Computed values

Formula	Space group	System	Theory	Remark	Surface energy [J/m²]
Mg3 Zr4 (0001)	P6₃/m	7.5 Å film	rev-vdW-DF2	doubtful: it includes the strain energy of another functional's geometry	1.36
Cu1 Ga1 Zr1 (110)	F4̄3m	12.5 Å film	r2SCAN+rVV10	-	2.31
Rh7 V3 (100)	C2/m	13.3 Å film	SevenNet-l3i5 (machine-learned potential)	-	1.78
Co1 Sc1 Zr2 (100)	Pnma	12.3 Å film	HSE06 hybrid DFT	doubtful: it includes the strain energy of another functional's geometry	1.85
Nb1 Ni1 Sn1 (110)	F4̄3m	12.6 Å film	optB86b-vdW	doubtful: it includes the strain energy of another functional's geometry	1.60
Ru2RhAl3	P-3m1	(10-10) surface, 18.2 Å film	WC	doubtful: it includes the strain energy of another functional's geometry	3.00
Al1 Co1 Ti1 (101̄0)	P6₃/mmc	10.8 Å film	DFT (PBEsol)	-	2.55
Ag2 Al1 (101)	P4/nmm	11.1 Å film	DFT (PBEsol)	-	1.10
Mg4In3	Immm	(001) surface, 11.1 Å film	r2SCAN meta-GGA	-	0.77
O3 Pb1 Sn1 (100)	C2/m	12.5 Å film	PET-OMAD-S (machine-learned potential)	-	0.36
LaPdAuSn2	P4/nmm	(100) surface, 6.9 Å film	r2SCAN meta-GGA	-	1.01
Co2 Ga3 Ti3 (101̄0)	P6̄2m	22.8 Å film	vdW-DF3-opt2	doubtful: it includes the strain energy of another functional's geometry	2.48
Ba1 Fe2 Si2 (100)	I4/mmm	8.1 Å film	DFT-LDA	doubtful: it includes the strain energy of another functional's geometry	1.45
As1 Bi1 Se1 (110)	Pnma	8.7 Å film	HSE06 hybrid DFT	doubtful: it includes the strain energy of another functional's geometry	0.21
Co1 Ni2 Pt3 (010)	Cmmm	17.0 Å film	GAM	doubtful: it includes the strain energy of another functional's geometry	1.96
Bi1 Br1 Ca1 S2 (010)	C2/m	4.0 Å film	HSE06 hybrid DFT	-	0.27